Simulation summary

According to GGA-PBE, the (010) facet of Ge2Sb2Te5 (GST-225) [Cm] (6.1 Å thick layer) has an electron affinity of 3.80 eV.

According to GGA-PBE, the (11-20) facet of AgGaO2 (silver gallium oxide) [P3m1] (7.8 Å thick layer) has an electron affinity of 5.20 eV.